Simulation summary

Measurements on Si3N4 (phase not stated) find a mean surface energy of 1.8 J/m² (clean powder surface). At the LDA level, the (0001) surface of β-Si3N4 [P63/m] (7.3 Å film) (remark: doubtful: it includes the strain energy of another functional's geometry) shows a surface energy per unit area of 3.1 J m-2. At the GGA-PBEsol level, the (11-20) surface of ordered In<sub>0.8</sub>Al<sub>0.2</sub>As<sub>0.4</sub>Sb<sub>0.6</sub> [#160] (4.5 Å thick film) (remark: doubtful: it includes the strain energy of another functional's geometry) shows a surface energy per unit area of 0.4 J m-2. According to GGA-PBEsol, the (10-11) surface of Au<sub>4</sub>Ag [#166] (9.9 Å thick film) has a surface energy per unit area of 1.2 J m-2. At the GGA-PBE level, the (11-20) surface of ordered Hf<sub>0.5</sub>Zr<sub>0.5</sub>RuSb [#160] (4.4 Å thick film) (remark: doubtful: it includes the strain energy of another functional's geometry) shows a surface energy per unit area of 1.4 J m-2. At the MACE-MPA-0 (machine-learned potential) level, the (11-20) surface of Pb<sub>2</sub>CGe [#160] (8.2 Å thick film) (remark: doubtful: the cells may differ in a second way, such as a distortion that only some of them made, so their differences needn't come from the stated change) shows a surface energy per unit area of 0.0 J m-2. At the PET-OMat-S (machine-learned potential) level, the (0001) surface of AuAg3 [P63/mmc] (4.8 Å film) shows a surface energy per unit area of 0.7 J m-2. At the optB86b-vdW level, the (001) surface of CoNiSi<sub>2</sub> [#4] (4.5 Å thick film) (remark: doubtful: it includes the strain energy of another functional's geometry) shows a surface energy per unit area of 1.6 J m-2. According to GGA-PBEsol, the (0001) surface of hcp elemental terbium [#194] (5.8 Å thick film) (remark: not the ground state; doubtful: it includes the strain energy of another functional's geometry) has a surface energy per unit area of 0.1 J m-2. Experiment gives Ni (Fm-3m) a mean surface energy of 2.28 J/m² (solid-vapor surface). At the MEAM (force field) level, the (111) surface of Ni (nickel) (7.9 Å thick film) shows a surface energy per unit area of 1.6 J m-2. At the PET-OMat-S (machine-learned potential) level, the (10-10) surface of Mn<sub>3</sub>Ni<sub>6</sub>InGa<sub>2</sub> [#164] (10.8 Å thick film) shows a surface energy per unit area of 1.7 J m-2. At the PET-OMAD-S (machine-learned potential) level, the (001) surface of LiZn [#227] (8.9 Å thick film) shows a surface energy per unit area of 0.9 J m-2. According to r²SCAN, the (11-20) surface of In2PAs [R3m] (4.3 Å film) (remark: doubtful: it includes the strain energy of another functional's geometry) has a surface energy per unit area of 0.5 J m-2. At the GGA-PBEsol level, the (11-20) surface of La<sub>2</sub>O<sub>2</sub>Se (lanthanum oxyselenide) [#164] (6.1 Å thick film) shows a surface energy per unit area of 0.9 J m-2. According to r²SCAN, the (010) surface of BeCd4Se2Te3 [Cm] (8.7 Å film) has a surface energy per unit area of 0.3 J m-2. At the r²SCAN level, the (11-20) surface of Ti<sub>3</sub>HfCN<sub>3</sub> [#160] (6.2 Å thick film) (remark: doubtful: it includes the strain energy of another functional's geometry) shows a surface energy per unit area of 3.1 J m-2. At the EAM (force field) level, the (001) surface of WMo<sub>2</sub> [#69] (6.6 Å thick film) shows a surface energy per unit area of 2.1 J m-2. At the PBE+rVV10L level, the (001) surface of rutile germanium(IV) oxide (4.3 Å thick film) (remark: doubtful: it includes the strain energy of another functional's geometry) shows a surface energy per unit area of 2.3 J m-2. According to PET-OMat-S (machine-learned potential), the (100) surface of PtNi2 [I4/mmm] (4.0 Å film) (remark: doubtful: the cell's symmetry or starting geometry may have kept it from a lower structure) has a surface energy per unit area of 2.1 J m-2. At the MACE-MPA-0 (machine-learned potential) level, the (010) surface of ordered Zr<sub>0.5</sub>Hf<sub>0.5</sub>O<sub>2</sub> [#59] (3.5 Å thick film) shows a surface energy per unit area of 0.8 J m-2. According to GGA-PBE, the (010) surface of IrPtSi<sub>2</sub> [#26] (18.2 Å thick film) has a surface energy per unit area of 2.1 J m-2. According to GGA-PBEsol, the (11-20) surface of TlSbPBr [R3m] (6.0 Å film) has a surface energy per unit area of 0.3 J m-2. According to rev-vdW-DF2, the (110) surface of ordered Ta<sub>0.5</sub>Nb<sub>0.5</sub>C [#123] (4.4 Å thick film) (remark: doubtful: it includes the strain energy of another functional's geometry) has a surface energy per unit area of 2.1 J m-2. As measured, Co (β (HCP), P63/mmc) has a mean surface energy of 2.1 J/m². At the PW91 level, the (0001) surface of hcp cobalt metal (18.1 Å thick film) (remark: doubtful: it includes the strain energy of another functional's geometry) shows a surface energy per unit area of 2.1 J m-2. In experiments on Zr (α (hcp), P63/mmc), the mean surface energy is 1.9 J/m². At the GGA-PBE level, the (0001) surface of ω-zirconium [#191] (8.4 Å thick film) shows a surface energy per unit area of 2.0 J m-2.